{"formula": "WC", "sg": "P2_13, #198", "xc": "HSE06", "remark": "doubtful: it includes the strain energy of another functional's geometry", "energy relative to the P4/nmm structure [meV/atom]": 531.6}
{"formula": "B2 RuSi", "xc": "RPA@r2SCAN", "energy relative to the P4/nmm structure [meV/atom]": -160.7}
{"formula": "PbO", "sg": "F-43m, #216", "xc": "SevenNet-0 (machine-learned potential)", "remark": "doubtful: it includes the strain energy of another functional's geometry", "energy relative to the P4/nmm structure [meV/atom]": 200.2}
{"formula": "ZrS", "sg": "P63mc", "xc": "HSE06", "energy relative to the P4/nmm structure [meV/atom]": 398.6}